Calculated properties

| formula | space group | system | theory | remark | result |
|---|---|---|---|---|---|
| TiN (100), bare | - | reaction Mo(cht)(CO)3 → C10H7MoO3* + H* (by C-H scission, on the surface's metal atoms; Mo(cht)(CO)3 = tricarbonyl(cycloheptatriene)molybdenum), 10 Pa gas pressure, 1.16 nm² cell | transition-state theory on optB88-vdW//r2SCAN+rVV10 | r2SCAN+rVV10 missed its lab check on sticking probabilities; the adsorbed molecule has a nearly broken bond; with estimated vibrations | log10 of the rate constant of the reaction from the adsorbed state in s⁻¹ (250 °C) -2.9 |
| β-Si3N4(0001) with 6.0 Si-H/nm² and 6.0 NH/nm² | - | reaction BuSH → SBu* + H* (by S-H scission, opening one of the surface's Si-N bonds; BuSH = butanethiol), 10 Pa gas pressure, 1.50 nm² cell | transition-state theory on HSE06-D3(BJ)//r2SCAN+rVV10 | r2SCAN+rVV10 missed its lab check on sticking probabilities; a lower path may exist; with estimated vibrations | log10 of the rate constant of the reaction from the adsorbed state in s⁻¹ (250 °C) -6.7 |
| hafnium(IV) oxide | Pca21, orthorhombic | H_i-H_i, charge +1, spin 1/2, about C1 symmetry, nucleus: O with 4 Hf at 2.11 to 2.29 Å, 2.66 Å from the atom with the most spin | r2SCAN on HSE06 geometries | this charge is never the stable one; the electron may be partly the host's own; in a test radical the isotropic part was over 25% off the all-electron value | isotropic ¹⁷O hyperfine coupling a -23.7 MHz; axial ¹⁷O hyperfine coupling b (A∥ = a + 2b) -8.61 MHz |
| fluorinated m-HfO2(-111) with 18.3 F/nm² | - | reaction Hf* + 4 F* + 3 HCl(g) → Hf vacancy + HfFCl3(g) + 3 HF(g) at a top Hf atom (originally bonded to already come out onto the surface, 6.3 Å from its site, and has 6 F), restructured surface, 1.31 nm² supercell | ωB97M-V//r2SCAN+rVV10 | r2SCAN+rVV10 missed its lab check on which materials etch; the surface has many rebuilt forms, and lower ones may exist; the surface is metastable, as it has a lower form | overall reaction energy per atom removed 3.51 eV |
| amorphous 1:4:1 indium-gallium-zinc oxide | - | In atom (neighbours O at 2.14, 2.15, 2.17, 2.19, 2.22 and 2.39 Å; nearest metal Ga at 3.04 Å; 4.05 Å from the defect) at an O vacancy holding two H (charge +1; as H2; the missing O was bonded to 1 In and 2 Ga; nearest metals Ga at 2.1 Å, In at 2.5 Å, Ga at 2.6 Å, Ga at 2.9 Å and Ga at 3.4 Å) | HSE06 on r2SCAN geometries | not checked against measurements; a learned potential made the glass; this method's Ga and In couplings were 30 to 70% too small in two measured radicals; the isotropic part lacks core polarization; this form is never the stable one in HSE06 | isotropic ¹¹⁵In hyperfine coupling 48.1 MHz; principal ¹¹⁵In hyperfine value (smallest in size) 47.6 MHz; principal ¹¹⁵In hyperfine value (middle in size) 48.0 MHz; principal ¹¹⁵In hyperfine value (largest in size) 48.6 MHz |
| tetragonal-phase (P4mm) KNbO3(001) with RuO2-terminated SrRuO3(001) top and bottom contacts shorted together | - | 17 cation layers, KO-terminated, cubic perovskite SrRuO3 strained to match the film, abrupt interfaces, single domain | PBEsol on r2SCAN+rVV10 geometries | not checked against measurements; sensitive to spin; a band edge may be pinned at the Fermi level | out-of-plane electric field in the film (negative if it opposes the polarization) -2.6 MV/cm |
| vacancy V_W in free-standing ML 2H-WS2 (2% tensile biaxial strain) | - | - | HSE06 | such values missed their lab check | transition level above valence band (-1/-2) 2.03 eV; transition level below conduction band (-1/-2) -0.15 eV; transition level relative to the vacuum level (-1/-2) -4.00 eV |
| InGaZnO4 (amorphous, low density, 5.53 g/cm³) | - | Ga atom (bonded to 5 O; 3.86 Å from the defect) at interstitial H (charge -1; as H on metal; nearest metals Ga at 1.7 Å, Zn at 1.8 Å, Zn at 2.1 Å, Zn at 3.3 Å and Ga at 3.7 Å) | LAK on r2SCAN geometries | such values missed their lab check; a learned potential made the glass; usually not the lowest form at this charge; includes a lasting rearrangement of the glass | quadrupole coupling C_Q of ⁷¹Ga -11.4 MHz |
| HCl adsorption on Ge(100)-2×1 with a single Cl on each atom of every dimer | - | molecular adsorption, coverage 0.78 nm⁻² | HSE06-D3//r2SCAN+rVV10 | not checked against measurements | adsorption energy (negative if bound) -0.16 eV |
| (2×2) oxygen-covered Ru(0001) surface (¼ ML in threefold hcp sites) | - | tricarbonyl(2,3-dimethylbutadiene)ruthenium adsorbed, surface cell area 1.01 nm² | r2SCAN+rVV10 | - | shortest distance from the molecule's C to the surface's Ru 2.17 Å; shortest distance from the molecule's O to the surface's Ru 2.14 Å; elongation of the molecule's most stretched C-O bond on adsorption 8 %; net Bader charge of the adsorbed molecule -1.21 e |
| amorphous 4:2:3 indium-gallium-zinc oxide | - | O atom (bonded to 1 Ga and 3 Zn; 3.22 Å from the defect) at an O vacancy holding one H (charge +1; as H on metal; the missing O was bonded to 3 In; nearest metals In at 2.0 Å, In at 2.5 Å, Zn at 2.8 Å, In at 2.9 Å and In at 3.3 Å) | LAK on r2SCAN geometries | such values missed their lab check; a learned potential made the glass | quadrupole coupling C_Q of ¹⁷O -3.50 MHz |
| am-Ga2O3 | - | O atom (bonded to 3 Ga; 3.06 Å from the defect) at an O vacancy (charge +2; the missing O was bonded to 3 Ga; nearest metals Ga at 1.9 Å, Ga at 2.0 Å, Ga at 2.1 Å, Ga at 2.7 Å and Ga at 2.9 Å) | LAK on r2SCAN geometries | such values missed their lab check; a learned potential made the glass | quadrupole coupling C_Q of ¹⁷O 5.14 MHz |